First-principles data

Ca2BiNbO6 [C2/m], -3% uniaxial strain along [010] | mBEEF (remark: doubtful) | conduction-band effective mass: 0.52 m_0